Computed values

compound	space group	method	remark	formation energy per atom [eV atom⁻¹]
antiperovskite InLa3N	-	DFT-PBEsol	-	-0.95
HgAs2	Fmmm	RPA@r²SCAN	doubtful: it includes the strain energy of another functional's geometry	0.32
TiAgAl5	P4/mmm	SevenNet-0 (machine-learned potential)	-	-0.24
FeMn2Si	F-43m	DFT-HSE06	not the ground state; doubtful	0.14